First-principles data

α-Al2O3 (R-3c), Sc substitutional on Al (ScAl), charge +1, spin 1/2, about C1 symmetry, nucleus: Sc with 6 O at 1.98 to 2.12 Å, part of the defect, 4.29 Å from the atom with the most spin by HSE06 (remark: transition-metal guests' couplings missed their lab check) -> principal ⁴⁵Sc hyperfine value (smallest in size) 2.92 MHz, principal ⁴⁵Sc hyperfine value (middle in size) 2.98 MHz, principal ⁴⁵Sc hyperfine value (largest in size) 8.19 MHz, core-polarization part of the isotropic ⁴⁵Sc hyperfine coupling -0.17 MHz
ordered Hf0.5Zr0.5O2 (Pc), Sc-H pair (Sc_Hf–H_i), polar orthorhombic phase, Hf and Zr in alternate (001) planes, charge +1, spin 1/2, about C1 symmetry, nucleus: Sc with 7 O at 2.05 to 2.32 Å and 1 H at 2.28 Å, part of the defect, 2.15 Å from the atom with the most spin by HSE06 (remark: transition-metal guests' couplings missed their lab check) -> principal ⁴⁵Sc hyperfine value (smallest in size) -14.9 MHz, principal ⁴⁵Sc hyperfine value (middle in size) -15.0 MHz, principal ⁴⁵Sc hyperfine value (largest in size) -15.9 MHz, core-polarization part of the isotropic ⁴⁵Sc hyperfine coupling 1.64 MHz
wurtzite AlN (P6_3mc), B-Sc pair (BAl–ScAl), charge +1, spin 1/2, about Cs symmetry, nucleus: Sc with 4 N at 2.03 to 2.12 Å, part of the defect, 3.01 Å from the atom with the most spin by HSE06 (remark: transition-metal guests' couplings missed their lab check) -> principal ⁴⁵Sc hyperfine value (smallest in size) 0.66 MHz, principal ⁴⁵Sc hyperfine value (middle in size) -1.25 MHz, principal ⁴⁵Sc hyperfine value (largest in size) -1.51 MHz, core-polarization part of the isotropic ⁴⁵Sc hyperfine coupling 0.15 MHz
4H-SiC (P6_3mc), Mg-Sc pair (MgSi–ScSi), 4H polytype, charge -1, spin 1, on the hexagonal site of Si and the quasi-cubic site of Si, about C1 symmetry, nucleus: Sc with 4 C at 2.10 to 2.18 Å, part of the defect, 2.1 Å from the atom with the most spin by HSE06 (remark: transition-metal guests' couplings missed their lab check; the ground state is unsure) -> principal ⁴⁵Sc hyperfine value (smallest in size) 7.54 MHz, principal ⁴⁵Sc hyperfine value (middle in size) 9.22 MHz, principal ⁴⁵Sc hyperfine value (largest in size) 50.5 MHz, core-polarization part of the isotropic ⁴⁵Sc hyperfine coupling -6.34 MHz